Computed values

Au1 In1 O1 (Cmme), at 6 GPa
functional: PBE
cell volume per atom: 18.8 A^3/atom

Al2 As1 Bi2 In1 (Cm)
functional: PET-OMAD-S (machine-learned potential)
cell volume per atom: 30.3 A^3/atom

Mo1 O9 Te2 (Cmmm)
functional: MACE-MPA-0 (machine-learned potential)
cell volume per atom: 15.1 A^3/atom

Sc2In3Ga3O12 (R3)
functional: PBEsol
cell volume per atom: 11.3 A^3/atom